Calculated properties

Crystal	Symmetry	Functional	Result
Zr4Zn2O	C2/m	DFT (r2SCAN)	ρ_ph(300 K) along the best-conducting direction (r2SCAN) 49.43 μΩ cm
Bi2Pt3Se2	I213	r²SCAN+rVV10	ρ_calc 12.31 g/cm^3; energy relative to the most stable decomposition products 30 meV/atom; atomization energy per atom 4.41 eV atom⁻¹; density of states at the Fermi level 0.22 per eV per atom
Li7NbO6	R3	Boltzmann equation in r²SCAN	Wigner coherence term as a fraction of the total lattice thermal conductivity at room temperature (r2SCAN, Boltzmann transport) 20.75 %; κ_ph anisotropy ratio (max/min, 300 K, r2SCAN-BTE) 1.38; lattice thermal conductivity along the least conductive direction at room temperature (BTE, r2SCAN) 3.38 W m-1 K-1; r2SCAN average phonon linewidth-to-frequency ratio at room temperature 4.7 %; avg. lattice thermal conductivity (LTC) at room temperature with the r2SCAN meta-GGA 3.8 W m-1 K-1
InLuO3	P63cm	Boltzmann equation in r²SCAN	Wigner coherence term as a fraction of the total lattice thermal conductivity at room temperature (r2SCAN, Boltzmann transport) 5.05 %; lattice thermal conductivity anisotropy κ_max/κ_min at room temperature (r2SCAN) 1.21; lattice thermal conductivity along the least conductive direction at room temperature (r2SCAN) 8.84 W m-1 K-1; r2SCAN average phonon linewidth-to-frequency ratio at room temperature 2.1 %; lattice thermal conductivity (κ_xx + κ_yy + κ_zz)/3 at room temperature (r2SCAN, BTE) 9.46 W m-1 K-1
La2S2Se	P-3m1	r²SCAN+rVV10	phononic thermal conductivity κ_ph parallel to the crystallographic a axis at room temperature from the BTE at the r2SCAN level 3.21 W m-1 K-1; b-axis lattice thermal conductivity at room temperature from the Boltzmann transport equation with r2SCAN 3.21 W m-1 K-1; lattice thermal conductivity κ_L in the c direction at room temperature from the phonon BTE with the r2SCAN functional 3.75 W m-1 K-1; r2SCAN BTE mean free path Λ_50 at 50% thermal conductivity accumulation at room temperature 26.6 nm; directionally averaged lattice thermal conductivity κ_l at room temperature for a monoisotopic composition (Peierls–Boltzmann equation, r2SCAN) 3.41 W m-1 K-1; four-phonon contribution to the total scattering rate of heat-carrying phonons at room temperature (BTE, r2SCAN) 8.0 %
GeHfRh	Pnma	the bands' velocities (r²SCAN, with PBEsol's spin-orbit correction)	unscreened plasma frequency ω_p from the r²SCAN functional 2.93 eV
PbTe2	P-3m1	Meep, on r²SCAN	WGP ER (λ = 365 nm) 19.4 dB; 365 nm transmittance as a wire-grid polarizer 67 %
AgGe2Te3	C2/m	r²SCAN+rVV10	magnetic moment 0.0 Bohr magnetons per atom